When an O vacancy with added H and F near the interface of SiO2 on the polar faces of 4H-SiC (depth 0.9 Å in a-SiO2 from interface 1, on Si-face 4H-SiC (0001)) is calculated with HSE06 (remark: one site in one model; its depth differs with its charge; not checked against measurements), the binding energy (positive if bound) relative to a free H atom and a free F atom (charge 0 before and after) is 6.81 eV, the binding energy (positive if bound) relative to a free H atom and a free F atom (Fermi level at mid-gap of 4H-SiC) is 6.81 eV and the binding energy (positive if bound) relative to a free H atom and a free F atom (Fermi level at the CBM of 4H-SiC) is 6.81 eV. When V_O with H and F added, near the amorphous SiO2/amorphous InGaZnO4 interface (1.6 Å into the a-SiO2 from interface 1) is calculated with HISS (remark: one site in one model; includes a wider rearrangement of the stack; not checked against measurements), the binding energy (positive if bound) relative to a free H atom and a free F atom (charge +2 before and after) is 8.70 eV, the binding energy (positive if bound) relative to a free H atom and a free F atom (Fermi level at the VBM of amorphous InGaZnO4) is 8.70 eV, the binding energy (positive if bound) relative to a free H atom and a free F atom (Fermi level at mid-gap of amorphous InGaZnO4) is 8.70 eV and the binding energy (positive if bound) relative to a free H atom and a free F atom (Fermi level at the CBM of amorphous InGaZnO4) is 8.70 eV. We ran r2SCAN on an O vacancy with added H and F near the interface of amorphous HfO2 on amorphous InGaZnO4 (0.0 Å into the amorphous HfO2 from interface 1) (remark: one site in one model; includes a wider rearrangement of the stack; not checked against measurements) and found that its binding energy (positive if bound) relative to a free H atom and a free F atom (charge 0 before and after) is 6.77 eV.